Relaxed structures from a DFT study of the etch step *In + *OH + HF(g) + NH3(g) → *In-F + H2O(g) + NH3(g) (HF turning OH into H2O, with NH3 as the proton's relay) on hydroxylated bixbyite In2O3(111), with 3.4 bridging OH per nm²

They can include metastable forms, forms that only their symmetry keeps from distorting, and reference structures, such as a clean host or a free molecule. Many lattices were held, and may come from another functional. Learned potentials proposed many of the starting structures, and made any amorphous part.

A slab (1 F, 11 H, 48 In and 77 O atoms), relaxed in r2SCAN+rVV10 with the first 49 atoms held:
137
Lattice="14.3236 0 0 -7.1618 12.4046 0 0 0 25" pbc="T T F"
H 4.276 0.312 6.001
H 11.913 3.546 6
H 5.291 8.563 6
H 0.086 6.326 6.257
H -1.729 9.163 6.256
H 1.632 9.319 6.257
O 4.125 0.157 6.938
O 12.12 3.493 6.937
O 5.232 8.755 6.94
O -0.043 6.332 7.211
O 1.694 9.202 7.211
O -1.659 9.272 7.21
O 3.449 5.996 7.622
O -3.697 6.417 7.621
O 0.241 12.394 7.621
O 8.838 3.029 7.812
O 5.363 3.233 7.812
O 7.277 6.14 7.812
O 10.528 0.131 7.859
O 2.008 3.218 7.858
O 8.942 9.053 7.859
In -1.904 5.331 8.169
In 3.492 8.091 8.17
In -1.595 11.385 8.169
In 3.666 1.933 8.328
In 7.031 1.986 8.265
In 10.812 2.209 8.328
In 9.084 5.096 8.264
In 5.364 5.319 8.264
In 7 8.26 8.328
In -0.003 8.269 8.389
In 1.7 5.216 8.525
In -3.497 8.32 8.525
In 1.79 11.269 8.525
In 0.347 2.245 8.673
In -5.394 10.978 8.673
In 5.04 11.583 8.672
O 1.87 0.644 8.817
O 12.826 1.298 8.816
O 6.782 10.46 8.818
O -0.257 4.351 9.133
O 3.517 10.007 9.134
O -3.268 10.448 9.133
O 5.279 0.783 9.196
O 11.002 4.181 9.196
O 5.197 7.437 9.195
O -1.653 7.294 9.305
O 1.667 7.327 9.305
O -0.021 10.185 9.306
O 7.324 2.267 10.322
O 5.473 4.95 10.335
O 8.707 5.229 10.328
O 10.544 1.832 10.53
O 3.481 2.341 10.542
O 7.462 8.224 10.563
O 1.943 4.878 10.699
O -3.916 8.283 10.725
O 1.957 11.65 10.689
O 5.231 11.653 10.849
O 0.292 2.025 10.864
O -5.553 11.127 10.865
In 6.85 10.208 11.132
In 2.052 0.867 11.198
In 5.409 1.303 11.206
In 12.539 1.348 11.182
In 10.481 3.996 11.182
In 5.586 7.074 11.211
In -3.545 10.332 11.35
In 3.536 10.319 11.346
In 7.173 4.146 11.376
In -0.004 4.163 11.358
In 8.742 1.194 11.471
In 3.83 4.222 11.477
In 1.808 6.913 11.464
In 8.909 6.991 11.528
In -2.064 7.392 11.46
In 0.268 10.505 11.458
O -0.318 6.269 11.827
O 1.877 9 11.798
O -1.585 9.517 11.828
O 5.176 9.036 11.948
O -1.944 3.392 11.968
O -3.257 12.378 11.972
O 6.866 0.094 12.126
O 10.788 5.885 12.073
O 3.824 6.392 12.135
O 5.622 3.056 12.393
O 8.883 3.341 12.406
O 7.066 6.077 12.416
O 12.64 0.946 13.33
O 7.087 10.554 13.263
O 1.661 0.955 13.356
O 9.137 0.863 13.477
O 0.28 3.953 13.53
O 3.363 4.041 13.493
O 3.561 10.651 13.528
O -3.892 10.182 13.554
O 1.59 6.854 13.687
O 9.129 7.474 13.689
O -2.083 7.567 13.746
O 0.439 10.342 13.683
In -1.648 3.05 14.134
In -0.329 6.181 14.073
In 1.973 8.998 14.053
In 5.257 9.416 14.115
In -1.579 9.577 14.057
In -3.628 12.306 14.142
In 10.682 6.08 14.191
In 8.596 9.418 14.245
In 7.324 0.012 14.34
In 14.301 0.035 14.256
In 3.521 6.034 14.344
In 10.826 0.165 14.492
In 1.905 2.927 14.491
In 8.965 2.899 14.475
In 5.237 3.15 14.47
In 7.289 6.28 14.505
O -1.939 5.044 14.842
O 3.727 8.128 14.835
O -1.759 11.529 14.824
O 7.045 2.108 14.938
O 8.966 5.004 14.937
O 5.498 5.228 14.932
O 6.887 8.337 14.981
O 3.693 1.801 15.073
O 10.914 2.276 15.069
F -0.039 8.255 15.253
O -5.582 11.344 15.434
O 5.45 11.464 15.436
O 0.035 1.941 15.458
O 2.215 4.766 15.733
O 1.913 11.945 15.738
H -0.113 1.954 16.41
H 5.491 11.34 16.391
H -5.575 11.372 16.397
H 2.376 4.751 16.681
H 1.846 12.125 16.681
